Computed values

We ran r2SCAN + spin-orbit coupling on monoclinic Ag6Ge2O7 (space group P21) and found that its valence spin splitting is 8 meV and its conduction spin splitting is 0.00 meV.

We ran r2SCAN + spin-orbit coupling on hexagonal Cs3Ba4(CO3)3F5 (space group P63mc) and found that its valence spin splitting is 0.00 meV and its conduction spin splitting is 0.00 meV.